{"formula": "HfO2", "sg": "Pca21, no. 29", "case": "Al–vacancy complex (AlHf–VO), global-minimum configuration found for each charge state", "xc": "DD-r2SCAN", "remark": "not checked against measurements", "(0/-) CTL above the VBM [eV]": 4.91, "d(ET − EV)/dp, 0/-1 level [meV/GPa]": 7, "shift per unit pressure of the (0/-1) trap depth measured from the conduction band edge, EC − ET [meV/GPa]": 4}
{"formula": "ZB InP", "case": "Be-on-In substitution (BeIn)", "xc": "DD-RSH-CAM + a hydrogenic model with r2SCAN's band mass", "remark": "this method missed its lab check", "(0/-) CTL above the VBM [eV]": 0.04, "(0/-) CTL below the CBM [eV]": 1.41, "measured": "InP (F-43m): defect level above the valence band = 41 meV, or 0.041 eV (for Be, shallow acceptor)"}
{"formula": "MgAl2O4 spinel", "sg": "Fd-3m", "case": "interstitial Cr", "xc": "DFT-HSE06", "remark": "a lower state may be missing; less sure for a partly filled d or f shell; a charge may not be stable; the carriers may be the host's own; the host's gap may be too narrow; this method missed its lab check", "(4+/3+) CTL above the VBM [eV]": 0.07, "(4+/3+) CTL below the CBM [eV]": 7.12}
{"formula": "4H-SiC", "case": "Y-on-C substitution (YC), substitutional site 2a, coordination number 4 with Si ligands, mean bond length at the site 1.89 Å", "xc": "r2SCAN with HSE06 band edges", "remark": "an unsure finite-size correction; less sure for a partly filled d or f shell; the host's gap may be too narrow; this method missed its lab check", "(4+/3+) CTL above the VBM [eV]": 0.63, "(4+/3+) CTL below the CBM [eV]": 2.50, "(3+/2+) CTL above the VBM [eV]": 1.27, "(3+/2+) CTL below the CBM [eV]": 1.87}
{"formula": "Ge_Se defect in a free-standing 2H-WSe2 monolayer", "xc": "rev-vdW-DF2", "remark": "such values missed their lab check", "(-/2-) CTL above the VBM [eV]": 1.78, "(-/2-) CTL below the CBM [eV]": -0.18, "Fermi-level position of the -1/-2 charge-state transition, with the vacuum level as zero [eV]": -3.54}
{"formula": "Si_S defect in a free-standing 2H-WS2 monolayer", "xc": "dielectric-dependent range-separated hybrid r2SCAN", "remark": "such values missed their lab check", "(+/0) CTL above the VBM [eV]": 0.20, "(+/0) CTL below the CBM [eV]": 2.73, "Fermi-level position of the +1/0 charge-state transition, with the vacuum level as zero [eV]": -6.24, "(0/-) CTL above the VBM [eV]": 1.16, "(0/-) CTL below the CBM [eV]": 1.77, "Fermi-level position of the 0/-1 charge-state transition, with the vacuum level as zero [eV]": -5.27}
{"formula": "an extra Cu atom in amorphous ZrSiO4", "case": "mean over cells' lowest sites", "xc": "DD-PBE0 on r2SCAN geometries", "remark": "not checked against measurements; a learned potential made the glass", "(2+/+) CTL above the VBM [eV]": 3.10}
{"formula": "cubic diamond (C)", "case": "substitutional Pb (PbC)", "xc": "DFT-HSE06", "remark": "spin-orbit coupling matters here, and is left out; not converged with the cell's size; the host's gap may be too narrow", "(+/0) CTL above the VBM [eV]": 0.23, "(+/0) CTL below the CBM [eV]": 5.07}
{"formula": "O interstitial in amorphous In-Ga-O (In:Ga = 1:1)", "case": "at a site where it rests at charge 0 as a peroxide ion, with O bonded to Ga at 1.92 Å, Ga at 2.08 Å, In at 2.56 Å, and O bonded to Ga at 2.07 Å, In at 2.12 Å", "xc": "DFT-r2SCAN", "remark": "a learned potential made the glass; not checked against measurements, and a related check on crystals missed; one site in one model", "(0/2-) CTL above the VBM [eV]": 1.22}
{"formula": "Se vacancy filled by SH in a freestanding 2H-MoSe2 monolayer", "xc": "DFT-HSE06", "remark": "such values missed their lab check", "(+/0) CTL above the VBM [eV]": 1.19, "(+/0) CTL below the CBM [eV]": 0.78, "Fermi-level position of the +1/0 charge-state transition, with the vacuum level as zero [eV]": -4.53, "(0/-) CTL above the VBM [eV]": 2.02, "(0/-) CTL below the CBM [eV]": -0.05, "Fermi-level position of the 0/-1 charge-state transition, with the vacuum level as zero [eV]": -3.70}
{"formula": "beta-Si3N4", "sg": "P63/m", "case": "Mg on Si's site next to a vacancy of N, on the N site with 3 Si neighbours at a mean 1.73 Å, net spin 0 μB at charge -1 and 1 μB at charge -2", "xc": "DFT-r2SCAN", "remark": "this method missed its lab check", "(-/2-) CTL above the VBM [eV]": 3.68, "(-/2-) CTL below the CBM [eV]": 1.31}
{"formula": "rutile GeO2", "sg": "P42/mnm, no. 136", "case": "Na-on-Ge substitution (NaGe)", "xc": "DD-RSH-CAM", "remark": "the host's gap may be too wide", "(-/2-) CTL above the VBM [eV]": 2.41, "(-/2-) CTL below the CBM [eV]": 2.83, "(2-/3-) CTL above the VBM [eV]": 2.67, "(2-/3-) CTL below the CBM [eV]": 2.57}
{"formula": "Ti_Mo–H_ad defect pair in a free-standing trigonal-prismatic (2H) MoS2 monolayer", "xc": "dielectric-dependent range-separated hybrid r2SCAN", "remark": "the same atoms are lower as another defect; such values missed their lab check", "(+/0) CTL above the VBM [eV]": 0.29, "(+/0) CTL below the CBM [eV]": 2.46, "Fermi-level position of the +1/0 charge-state transition, with the vacuum level as zero [eV]": -6.37, "(0/-) CTL above the VBM [eV]": 1.20, "(0/-) CTL below the CBM [eV]": 1.56, "Fermi-level position of the 0/-1 charge-state transition, with the vacuum level as zero [eV]": -5.46}
{"formula": "ordered Hf0.5Zr0.5O2", "sg": "P21, no. 4", "case": "Si-on-Zr substitution (SiZr), ordered alloy", "xc": "DD-RSH-CAM", "remark": "a charge may not be stable", "(0/-) CTL above the VBM [eV]": 5.56, "(0/-) CTL below the CBM [eV]": 1.18, "(-/2-) CTL above the VBM [eV]": 5.63, "(-/2-) CTL below the CBM [eV]": 1.11}
{"formula": "wurtzite AlN", "case": "Mg–O complex (MgAl–ON), global-minimum configuration found for each charge state", "xc": "DFT-HSE06", "remark": "not checked against measurements", "(+/0) CTL above the VBM [eV]": 0.11, "d(ET − EV)/dp, +1/0 level [meV/GPa]": -5, "shift per unit pressure of the (+1/0) trap depth measured from the conduction band edge, EC − ET [meV/GPa]": 48}
{"formula": "rhombohedral YOF", "sg": "R-3m, no. 166", "case": "B-on-O substitution (BO)", "xc": "G0W0@r2SCAN + r2SCAN relaxation energies", "remark": "an unsure finite-size correction; the host's gap may be too narrow; not converged with the cell's size; not checked against measurements", "(2-/3-) CTL above the VBM [eV]": 6.30}